[DFT-r2SCAN] As_Si at the (114)[1-10] symmetric tilt grain boundary in C11b MoSi2, X_Si substitutional at the GB, distance to GB plane 2.0 Å, one X atom per 0.81 nm² (remark: not checked against measurements): impurity segregation energy with respect to a substitutional lattice site in bulk MoSi2 (negative if bound) = -0.57 eV